Simulation summary

crystal	symmetry	method	net magnetic moment [μB per atom]
MgMnP2O7	C2, monoclinic	r²SCAN+U	0.0